Computed values

At the PBEsol on r2SCAN+rVV10 geometries level, an unsupported 6-cation-layer ZrO2 (001) slab cleaved from the monoclinic P21/c phase (2×1 cell with bare faces: 2 In substituted for Zr, 1 V_O, 54 Å² cell, dopant layer = 2nd cation layer from the surface) (remark: not checked against measurements) shows an In incorporation energy per In (bixbyite In2O3 in, monoclinic ZrO2 out) of 0.656 eV per In and a Δ(E_vac,near − E_vac,far) on doping (faces near to and far from the dopants) of -1.03 eV.
At the r2SCAN on r2SCAN+rVV10 geometries level, intact adsorbed C2H5 on clean Cu(111) surface (surface coverage 1.14 nm⁻²) shows a work function Φ of the adsorbate/substrate system of 4.36 eV.